First-principles data

hybrid DFT (HSE06) run on Na2HfS3 in Cmcm (remark: the crystal is unstable) finished: width of the stable potential window against sodium = 1.15 V